Simulation summary

When Sn on Zn's site near the interface of amorphous Al2O3 on amorphous InGaZn4O7 (1.4 Å into the amorphous InGaZn4O7 from interface 2, at a site bonded to 4 O) is calculated with HSE06 (remark: one site in one model; one charge is only metastable; the glass itself may hold the carrier; includes a wider rearrangement of the stack; not converged with the cell's size; this method missed its lab check; includes rebonding), the vertical charge transition level above the VBM of amorphous InGaZn4O7 (charge +1 → +2) is 0.55 eV, the Franck-Condon relaxation energy in charge state +2 after the vertical transition from +1 is 2.14 eV and the mass-weighted structural difference between the equilibrium geometries in charge states +2 and +1 is 31.9 amu^½ Å.